Computed values

- corundum (Al2O3), chlorine–germanium complex (ClO–GeAl), charge 0, atom: Al with 5 O at 1.79 to 2.01 Å and 1 Cl at 2.13 Å, 2.1 Å from the defect: r2SCAN ΔSCF (remark: such values missed their lab check, which had only other elements) change in aluminum 2p binding energy from its perfect-crystal value 0.01 eV, initial-state term of ΔEB(Al 2p) (defective minus perfect crystal) 0.16 eV, screening contribution to the Al 2p binding-energy shift with respect to the pristine crystal -0.15 eV
- wurtzite AlN (P63mc), Sn on Al's site, charge -1, atom: Al with 5 N at 1.95 to 2.04 Å, 4.7 Å from the defect: r2SCAN ΔSCF (remark: such values missed their lab check, which had only other elements) change in aluminum 2p binding energy from its perfect-crystal value -0.71 eV, initial-state term of ΔEB(Al 2p) (defective minus perfect crystal) -0.58 eV, screening contribution to the Al 2p binding-energy shift with respect to the pristine crystal -0.13 eV
- a-Al2O3/a-SiO2 stack, Al atom (bonded to 4 O at 1.70 to 1.80 Å; 2.3 Å from the defect's centre; at the interface) at interstitial H (charge +1; 1.5 Å into the amorphous SiO2 from the interface) in a stack: HSE06 ΔSCF (remark: atoms' shifts narrowly missed their lab check; one small model of the interface; includes a wider rearrangement of the stack; the frozen core made Al's shifts 12% off in test molecules; not converged with the cell's size) Al 2p core-level shift relative to the same atom in the defect-free structure 0.36 eV